Calculated properties

compound; symmetry; system; method; remark; result
α-cristobalite SiO2(101) with 4.9 Si-CH3 per nm²; -; recoil ejection of O from the surface, kick along the outward normal to the O atom, which has 2 O-Si bonds to the surface and lies 2.45 Å below the highest atom, 1.63 nm² cell at 0 K, one trajectory after a recoil of 11.92 eV; r2SCAN molecular dynamics; -; "net potential-energy increase ΔEp after 4.61 fs 1.87 eV; net potential-energy increase ΔEp after 9.96 fs 5.38 eV; net potential-energy increase ΔEp after 15.84 fs 7.89 eV; net potential-energy increase ΔEp after 26.27 fs 9.26 eV; net potential-energy increase ΔEp after 39.77 fs 10.04 eV; net potential-energy increase ΔEp after 56.27 fs 10.20 eV"
a-InGaZnO (In:Ga:Zn = 1:1:4); -; O atom (neighbours Ga at 1.86 Å (which has 4 O), Ga at 1.91 Å (4 O), Zn at 2.06 Å (4 O)), quenched structure 3, no defects; HSE06 ΔSCF on r2SCAN geometries; "not checked against measurements; a learned potential made the glass"; O 1s XPS binding energy shift vs. the mean over O atoms in the defect-free film 0.24 eV
PdSn4; Ccce, orthorhombic; structure optimized with r2SCAN, axes chosen so that b > a > c; LAK; -; specific Sharvin conductance, (111) plane 0.372 ×10¹⁵ S/m²
reaction 1/3 Ru3(CO)12(g) + 4 O3(g) → Ru(s) + 4 CO2(g) + 4 O2(g); -; -; optB88-vdW//rev-vdW-DF2; this method missed its lab check, putting depositions too far uphill; "reaction energy from total electronic energies -14.86 eV; ΔG at 200 °C with each gas at 1 bar -17.01 eV; ΔG at 300 °C with each gas at 1 bar -17.47 eV; ΔG at 400 °C with each gas at 1 bar -17.92 eV"
Al(CH3)3 on a clean Cu2O(111) slab; -; coverage 0.81 per nm², reacted: split into AlCH3 (on O), CH3 (on O) and CuCH3O (with CuO from the surface, unbound), 2 Al-C bonds opened; RPBE-D3//r2SCAN+rVV10; "not checked against measurements; counts from the monomer, though the vapour can be largely dimers; other products may be lower"; reactive adsorption energy E_ads vs. gas-phase adsorbate (more negative = stronger binding) -4.67 eV
aqueous half-reaction [Fe(OH)3(H2O)3] + H⁺ + e⁻ ⇌ [Fe(OH)2(H2O)4]; -; -; PBE0-D3(BJ)/SMD//B3LYP-D4 with 12 explicit outer waters; the method's mean absolute error on like measurements is 0.19 V; standard half-cell reduction potential versus SHE 0.62 V
interstitial H in a-InGaZnO4 cooled at a rate of 270 K ps⁻¹; -; independent structural model 1 with 168 atoms; DFT (r2SCAN); "a learned potential made the glass; the activation energy is too high, to judge by measurements"; effective long-range hopping barrier with the deepest site as energy zero, charge +1 1.42 eV
otherwise hydrogen-covered germanium (001)-(2×1) surface; -; "reaction B2H6(g) → BH3* + BH3(g) (dissociative adsorption; one BH3 stays on the Ge atom) at the two atoms of one dimer (bare Ge and bare Si), 2.56 nm² supercell"; RPBE//r2SCAN+rVV10; "r2SCAN+rVV10 missed its lab check on barriers; the products lie above the transition state; the saddle covers only part of the step"; "ΔE‡ (from the adsorbed state) 0.31 eV; transition-state energy relative to the separated reactants 0.42 eV; overall energy barrier including desorption (largest rise from any state to a later one) 0.63 eV"